Computed values

Task: estimate the PBEsol result for MoP (molybdenum phosphide) (P6₃/mmc).
Answer: formation energy per atom -0.09 eV/atom